Computed values

| crystal | method | surface energy per unit area [J m⁻²] |
|---|---|---|
| B2 RuGa(210) surface | DFT (r2SCAN) | 2.19 |